an extra Ti atom in amorphous Ru72B28 (relaxed from the largest voids, mean over sites) was studied in RPBE on r2SCAN geometries (remark: not checked against measurements; a learned potential made the glass; other atoms move most in some hops), where its solution energy at the easiest hop's saddle against bulk Ti equals 0.67 eV.
an excess Sn atom in non-crystalline Ir45Ta55 (initially placed in the largest voids and relaxed, averaged over sites) was studied in PBEsol on r2SCAN geometries (remark: not checked against measurements; a learned potential made the glass; other atoms move most in some hops), where its solution energy at the easiest hop's saddle against bulk Sn equals 2.19 eV.
Within RPBE on r2SCAN geometries, an excess Na atom in non-crystalline Ta50Si20N30 (initially placed in the largest voids and relaxed, averaged over sites) (remark: the same calculation in r2SCAN missed its lab check; a learned potential made the glass; some hops don't start from their lowest state; an estimate, as the glass settled further at some sites; single hops understate the barrier to diffusion) is found to have a solution energy at the easiest hop's saddle against bulk Na of 3.19 eV.
an extra Re atom in amorphous W2C (relaxed from the largest voids, mean over sites) was studied in RPBE on r2SCAN geometries (remark: the same calculation in r2SCAN missed its lab check; a learned potential made the glass; an estimate, as the glass settled further at some sites; the glass settled further at some sites; other atoms move most in some hops; single hops understate the barrier to diffusion), where its solution energy at the easiest hop's saddle against bulk Re equals 2.78 eV.
an excess V atom in non-crystalline Ta50N32O18 (initially placed in the largest voids and relaxed, averaged over sites) was studied in PBEsol on r2SCAN geometries (remark: the same calculation in r2SCAN missed its lab check; a learned potential made the glass; an estimate, as the glass settled further at some sites; other atoms move most in some hops; some hops don't start from their lowest state; single hops understate the barrier to diffusion), where its solution energy at the easiest hop's saddle against bulk V equals 0.89 eV.
Within PBEsol on r2SCAN geometries, an excess Ga atom in non-crystalline Ni55W45 (initially placed in the largest voids and relaxed, averaged over sites) (remark: not checked against measurements; a learned potential made the glass; other atoms move most in some hops) is found to have a solution energy at the easiest hop's saddle against bulk Ga of 1.88 eV.
an excess Nb atom in non-crystalline TiB2 (initially placed in the largest voids and relaxed, averaged over sites) was studied in RPBE on r2SCAN geometries (remark: the same calculation in r2SCAN missed its lab check; a learned potential made the glass; the glass settled further at some sites; an estimate, as the glass settled further at some sites; single hops understate the barrier to diffusion), where its solution energy at the easiest hop's saddle against bulk Nb equals 1.57 eV.
an excess Hf atom in non-crystalline Ru80P20 (initially placed in the largest voids and relaxed, averaged over sites) was studied in PBEsol on r2SCAN geometries (remark: not checked against measurements; a learned potential made the glass; other atoms move most in some hops), where its solution energy at the easiest hop's saddle against bulk Hf equals 1.21 eV.